DFT results

We ran r2SCAN on Ga₂O₃ (#12) (β-Ga₂O₃ prototype, setting b < c < a, β = 104°, shear in the (100)[001] slip system, other σ_ij = 0) and found that its length of the most stretched Ga–O bond at 0% shear strain is 2.016 Å, its length of the most stretched Ga–O bond at 1.4% shear strain is 2.016 Å, its length of the most stretched Ga–O bond at 3.5% shear strain is 2.017 Å, its length of the most stretched Ga–O bond at 7% shear strain is 2.023 Å, its length of the most stretched Ga–O bond at 10.5% shear strain is 2.038 Å and its length of the most stretched Ga–O bond at 14% shear strain is 2.064 Å.